With transition-state theory on r2SCAN+rVV10, we obtain for the reaction O-H* + HfCl4 → O-HfCl3* + HCl at a full inhibitor layer of octylphosphonic acid (bound by OctPO3H2 + OH* → PC8H17O3* + H* + H2O; 5.0 per nm²) on OH-terminated amorphous HfO2 (6.7 OH nm⁻²) (in-plane cell area 1.19 nm², pressure of the gas 10 Pa) (remark: not checked against measurements; a surface atom is drawn up, over an unknown barrier; from a constrained structure, not a true saddle; one patch of a glass that a learned potential made; the final products' energy is unknown; the reference layer relaxed to a lower form; with estimated vibrations) a log10 of the net rate per site in s⁻¹, ignoring competing reactions (150 °C) of -59.8, a log10 of the net rate per site in s⁻¹, ignoring competing reactions (250 °C) of -48.6 and a log10 of the net rate per site in s⁻¹, ignoring competing reactions (350 °C) of -41.0.